First-principles data

r2SCAN predicts that LaCuAsO (space group P4/nmm) has a magnetization M of 0.00 μ_B/atom.
r2SCAN predicts that CsHgAlTe3 (space group C2/c) has a magnetization M of 0.00 μ_B/atom.